Within rev-vdW-DF2//r2SCAN+rVV10, the reaction Ga(CH3)3(g) → Ga(CH3)2* + CH3* (dissociative adsorption; Ga(CH3)2 goes to the N atom and CH3 to the Ga atom) at two top atoms that face each other across a trough (bare Ga and bare N) on clean GaN(10-10) surface (1.32 nm² cell) (remark: r2SCAN+rVV10 missed its lab check on barriers) is found to have an activation barrier (from the adsorbed state) of 0.02 eV, a transition-state energy (relative to the separated reactants) of -1.33 eV and a reverse barrier of 0.39 eV. Within rev-vdW-DF2, chemisorbed N on stepped Rh(211) (the most weakly bound atom of an adsorbed layer of 5.6 N atoms/nm² (4 per cell), with the others left on the surface, most stable site) (remark: metastable, as a structure with two adatoms bonded lies lower) is found to have a vibrational frequency of N in the fixed host (lowest of three modes) of 313 cm⁻¹, a vibrational frequency of N in the fixed host (middle of three modes) of 353 cm⁻¹ and a vibrational frequency of N in the fixed host (highest of three modes) of 399 cm⁻¹. gaseous PEt3 (name: triethylphosphine) was studied in binary-encounter-Bethe (BEB) theory on G0W0 levels//ωB97X-D3(BJ) (remark: not checked against measurements), where its total electron-impact ionization cross section at 10 eV equals 0.400 Å², its total electron-impact ionization cross section at 12 eV equals 1.16 Å², its total electron-impact ionization cross section at 15 eV equals 3.47 Å², its total electron-impact ionization cross section at 20 eV equals 8.70 Å², its total electron-impact ionization cross section at 30 eV equals 16.1 Å² and its total electron-impact ionization cross section at 50 eV equals 21.6 Å². Within r²SCAN, Cl diffusion along the coincidence interface of W(001) with TiN(001) (matched at 8:9 surface cells, rotated by 45°, TiN strained by -0.2% and -0.2%) (remark: this method missed its lab check; an idealized interface) is found to have a segregation energy from its most stable site in bulk W (negative if bound) of -4.16 eV. Within r²SCAN, a nearest-neighbor Au_Si–F_i pair in diamond cubic Si (in its lowest form at each charge) is found to have a relaxation volume (charge -1, Fermi level at the valence band top) of 15.6 Å³, a relaxation volume (charge -1, Fermi level at the conduction band bottom) of 18.4 Å³, a slope of the formation energy with tensile biaxial strain in the (001) plane (charge -1, Fermi level at the valence band top, minimum over orientations) of -123 meV/%, a slope of the formation energy with tensile biaxial strain in the (001) plane (charge -1, Fermi level at the valence band top, maximum over orientations) of -118 meV/%, a slope of the formation energy with tensile strain under uniaxial stress along [110] (charge -1, Fermi level at the valence band top, minimum over orientations) of -122 meV/% and a slope of the formation energy with tensile strain under uniaxial stress along [110] (charge -1, Fermi level at the valence band top, maximum over orientations) of 11 meV/%. Within HSE06//r2SCAN+rVV10, the reaction HCl(g) → HCl(surface, split or whole) on hexagonal La2O3(0001) with 1.7 HCl nm⁻² adsorbed on the initially clean surface (1.20 nm² cell) (remark: not checked against measurements) is found to have a mean reaction energy (from zero up to this coverage) of -1.93 eV and a mean reaction energy (from 0.8 per nm² up to this coverage) of -2.05 eV. Within ωB97M-V//ωB97X-D3(BJ), the gas-phase ligand-exchange reaction GeH4 + SiCl4 → GeH3Cl + SiHCl3 (remark: not checked against measurements) is found to have a reaction enthalpy at 298 K of 22.6 kJ/mol, a Gibbs energy of reaction at 100 °C and 1 bar of 11.6 kJ/mol, a Gibbs energy of reaction at 200 °C and 1 bar of 8.6 kJ/mol, a Gibbs energy of reaction at 300 °C and 1 bar of 5.7 kJ/mol and a Gibbs energy of reaction at 400 °C and 1 bar of 2.8 kJ/mol. Within ωB97M-V with measured sublimation enthalpies and rev-vdW-DF2's formation energy of the solid, the reaction Ni(dmap)2(g) + AlH3(N(CH3)3)(g) → NiAl(s) + 2 CH3N(CH3)CH2C(CH3)O(g) + N(CH3)3(g) + 5/2 H2(g) (dmap: 1-dimethylamino-2-propoxide) (remark: this method missed its lab check) is found to have a reaction enthalpy at 298 K of -0.48 eV.